Crystal; Space group; Case; expt.; Functional; Remark; Result
SnSi2; P3m1; -; -; DFT (PBEsol); -; "cell parameter a 4.091 Å; cell parameter along the c axis 20.27 Å"
diamond cubic Sn; -; Si at a substitutional site (Si_Sn), 1-in-32 replacement; -; r2SCAN meta-GGA; -; "cell parameter a 6.531 Å; average distance from the dopant site to its 4 nearest neighbors 2.654 Å; atomic volume change ΔΩ/Ω0 -1.626 %"
Janus PtSSe; P3m1; -; -; PBE+D3(BJ); -; "cell parameter a 3.679 Å; cell parameter along the c axis 4.710 Å; ρ_calc 9.210 g cm⁻³; ⟨dNN⟩ 2.452 Å; mean interlayer spacing ⟨d⟩ 4.710 Å"
Na2Pt; P63/mmc, #194; -; -; DFT (PBEsol); -; "cell parameter a 4.870 Å; cell parameter along the c axis 5.983 Å; ρ_calc 6.516 g cm⁻³; ⟨dNN⟩ 2.871 Å; shortest nearest-neighbor distance 2.812 Å"
Ge2Sn; P3m1, #156; -; -; DFT (PBE); -; "cell parameter a 4.291 Å; cell parameter along the c axis 10.51 Å"
CdZnS2; P63mc; -; -; DFT (PBE); -; "cell parameter a 4.011 Å; cell parameter along the c axis 13.24 Å; ρ_calc 4.356 g cm⁻³; ⟨dNN⟩ 2.410 Å; shortest nearest-neighbor distance 2.346 Å"
ordered W0.5Mo0.5SSe; P-6m2, #187; Sb replacing S (Sb_S), 1-in-8 replacement; -; PBE+D3(BJ); -; "cell parameter a 3.238 Å; cell parameter along the c axis 12.44 Å; average distance from the dopant site to its 3 nearest neighbors 2.732 Å; atomic volume change ΔΩ/Ω0 1.560 %"
CaHgGeSb2; P-6m2, #187; Na replacing Ca (Na_Ca), 1-in-6 replacement; -; r2SCAN meta-GGA; -; "cell parameter a 4.540 Å; cell parameter along the c axis 17.23 Å; average distance from the dopant site to its 12 nearest neighbors 3.634 Å; atomic volume change ΔΩ/Ω0 0.103 %"
Ag; Fm-3m; Mg substituting for Ag, 1 in 27; -; DFT (PBE); -; "cell parameter a 4.150 Å; average distance from the dopant site to its 12 nearest neighbors 2.925 Å; atomic volume change ΔΩ/Ω0 -0.009 %"
ordered Mg0.5Zn0.5O; P4/mmm, #123; In replacing Mg (In_Mg), 1-in-8 replacement; -; r2SCAN meta-GGA; -; "cell parameter a 3.038 Å; cell parameter along the c axis 4.298 Å; average distance from the dopant site to its 6 nearest neighbors 2.197 Å; atomic volume change ΔΩ/Ω0 4.153 %"
TiSSe; P3m1, #156; Te replacing Se (Te_Se), 1-in-9 replacement; -; PBE+D3(BJ); -; "cell parameter a 3.423 Å; cell parameter along the c axis 5.802 Å; average distance from the dopant site to its 3 nearest neighbors 2.758 Å; atomic volume change ΔΩ/Ω0 1.600 %"
Hf2Sn3S7Se3; P3m1; -; -; PBE+D3(BJ); -; "cell parameter a 3.684 Å; cell parameter along the c axis 29.40 Å"
InF3; R-3c, #167; -; a = 5.419, c = 14.43 Å (VF3 type); r2SCAN meta-GGA; -; "cell parameter a 5.256 Å; cell parameter along the c axis 14.70 Å"
ordered Hg0.5Zn0.5S; P63mc, #186; -; -; r2SCAN meta-GGA; -; "cell parameter a 3.968 Å; cell parameter along the c axis 13.26 Å"
NbW; Cmmm; -; -; DFT-LDA; -; "cell parameter a 3.186 Å; cell length b 4.493 Å; cell parameter along the c axis 4.517 Å; ρ_calc 14.21 g cm⁻³; ⟨dNN⟩ 2.754 Å; shortest nearest-neighbor distance 2.754 Å"
Ti4AlCN2; P3m1, #156; Mn replacing Ti (Mn_Ti) (site 6 of 8), doped with 4.17% manganese; -; DFT (PBEsol); doubtful; "cell parameter a 2.996 Å; cell parameter along the c axis 23.14 Å; average distance from the dopant site to its 6 nearest neighbors 2.086 Å; atomic volume change ΔΩ/Ω0 -0.444 %"